Computed values

[DFT-r2SCAN] monoclinic Li3NpSn2S6 [C2/m]: dNN(Np–S) = 2.69 angstrom, dNN(Li–S) = 2.70 angstrom, dNN(Sn–S) = 2.78 angstrom
[DFT-r2SCAN] cubic FeCoIrZn [F-43m], 193Ir Mössbauer effect: isomer shift (IS) at the Ir site relative to Ir metal = 0.07 mm/s, ΔEQ(Ir) = 0.00 mm/s
[DFT-r2SCAN] tetragonal BaPdZnIn2 [P4/nmm]: formation energy from the elements = -0.5 eV/atom
[r2SCAN+rVV10] tetragonal K2ZnSnSe4 [I-42m]: dNN(Zn–Se) = 2.51 angstrom, dNN(Sn–Se) = 2.55 angstrom, nearest-neighbour spacing d(K–K) = 3.33 angstrom
[r2SCAN shifted to the HSE06 gap] orthorhombic Ge4Se3S [Pmn21]: long-wavelength limit of the optical refractive index n∞ = 4.49, ε_inf = 20.1, index of refraction n for 589 nm light = 5.84, Δn(λ → ∞) = 0.887, birefringence (λ = 589 nm) = 1.841, photon energy at which the direct absorption coefficient reaches 1 μm⁻¹ = 1.22 eV
[DFT-r2SCAN] cubic Ti3PtAl2C [Fd-3m]: G-modulus = 105 GPa, elastic modulus = 263 GPa, Poisson's ratio σ = 0.26, D_calc = 6.88 g cm⁻³, bulk modulus −V(∂P/∂V) = 180 GPa, AU = 0.02
[DFT-r2SCAN] trigonal Zr2CoCuSn2 [P3m1]: electron occupation of the 5s subshell per tin atom = 1.3, normalized first moment of the occupied Sn 5s projected density of states about EF = -8.49 eV, electron occupation of the 5p subshell per tin atom = 3.2, normalized first moment of the occupied Sn 5p projected density of states about EF = -3.32 eV
[r2SCAN with spin–orbit coupling] monoclinic MgHg2Te3 [Cc]: hole-band spin splitting = 3 meV, k-linear spin-splitting coefficient of the valence band = 0.32 eV Å, spin-orbit-induced spin splitting in the conduction band = 0.00 meV, linear spin-splitting coefficient of the conduction band = 0.22 eV Å